First-principles data

SrCa2Cd2As2Se2 (R-3m, #166) was studied in a fit to the RPA's screening (on r²SCAN's bands), where its reciprocal screening length equals 1.21 Å⁻¹.
NaZrPd6(100) surface (P4/mmm, #123) was studied in r2SCAN, where its E_vac − EF equals 3.40 eV.
Ti2Co2SnTe (P-4m2, #115) was studied in r²SCAN+rVV10, where its density equals 7.66 g/cm³, its energy above the lowest-energy combination of other phases equals -17 meV/atom and its cohesive energy (E_coh) equals 4.86 eV/atom.
Within r2SCAN, Hf7N8 (Fm-3m, #225) is found to have a ΔEf of -1.89 eV/atom.
Within r2SCAN, FeCoH (P2/m, #10) is found to have a shear modulus μ of 33 GPa and an E of 85 GPa.
Ag20Bi2RhThF32 (I-42m, #121) was studied in r2SCAN, where its calculated band gap equals 0.48 eV.
In experiments on SiTe2 (phase not stated), the density is 4.39 g/cm³. Within r²SCAN+D4, silicon ditelluride (SiTe2) (P63mc, #186) is found to have a density of 5.60 g/cm³, an energy above the lowest-energy combination of other phases of 131 meV/atom and a DOS(EF) of 0.52 per eV per atom.
Hg2Mo3Br8 (P-1, #2) was studied in r²SCAN+rVV10, where its density equals 6.01 g/cm³, its energy above the lowest-energy combination of other phases equals 44 meV/atom and its cohesive energy (E_coh) equals 3.06 eV/atom.
Within r2SCAN, Ni2Ga3 (P3m1, #156) is found to have a density of 8.02 g/cm³, an energy above the lowest-energy combination of other phases of 55 meV/atom, a cohesive energy (E_coh) of 3.94 eV/atom and a DOS(EF) of 0.32 per eV per atom.
Within r²SCAN, from the Fermi surface, Ta2IrAl3 (Cmcm, #63) is found to have a ⟨ħω_p⟩ of 2.09 eV.
KPbBiTeO6 (P21) was studied in an optimally tuned hybrid with spin-orbit coupling, where its calculated band gap equals 2.95 eV.
TaNiRh (Ama2) was studied in r2SCAN, where its ΔEf equals -0.43 eV/atom.
Within r2SCAN, WRu2Ir(011) surface (Ama2, #40) is found to have a surface energy of 3.00 J m⁻².
Ca16CeSi7O32 (Pm, #6) was studied in PBE0, where its density equals 3.13 g/cm³ and its energy above the lowest-energy combination of other phases equals 39 meV/atom.
Within r²SCAN+rVV10, GdAg16In14GaSe16S16 (P1) is found to have a density of 5.39 g/cm³, an energy above the lowest-energy combination of other phases of 27 meV/atom and a cohesive energy (E_coh) of 3.50 eV/atom.
Ba3ScSb3 (Cmce, #64) was studied in r²SCAN+rVV10, where its calculated band gap equals 1.01 eV.
KSc12Hf6C8N7Cl6 (P31m, #157) was studied in r2SCAN, where its average volume per atom equals 15.1 Å³ per atom.
The neutral O vacancy in RbK4Ba3Bi4Hf4O24 (P-43m, #215) was studied in r2SCAN, where its total magnetic moment change ΔM upon vacancy formation equals 0.00 Bohr magnetons.
scandium(III) molybdate (Sc2Mo3O12) (R-3c, #167) was studied in HSE06, where its calculated direct gap Eg^dir equals 5.18 eV and its calculated fundamental gap including spin–orbit effects equals 5.10 eV.
HfSe2I2 (C2/m, #12) was studied in r²SCAN+rVV10, where its density equals 6.07 g/cm³, its energy above the lowest-energy combination of other phases equals 18 meV/atom and its cohesive energy (E_coh) equals 3.96 eV/atom.
Within r²SCAN+U+rVV10, TiRuO3 (R-3, #148) is found to have a total magnetic moment per atom of 0.00 Bohr magnetons per atom.
Within r²SCAN+U+rVV10, MnGa(AsF6)F6 (P1, #1) is found to have a calculated direct gap Eg^dir of 2.90 eV.
Within HSE06, Mn4GaSe8 (F-43m) is found to have a calculated band gap of 0.00 eV.
Within r2SCAN, Ba15Sc16Ir4O45 (P1, #1) is found to have a density of 6.26 g/cm³, an energy above the lowest-energy combination of other phases of 49 meV/atom and a cohesive energy (E_coh) of 6.28 eV/atom.